Crystal; Symmetry; Method; Energy given off on taking up CO2 [eV per molecule]; Mass that the first step takes up as CO2 [%]
barium indium plutonium oxide Ba2InPuO6; Fm-3m; DFT (r2SCAN); 2.01; 9.0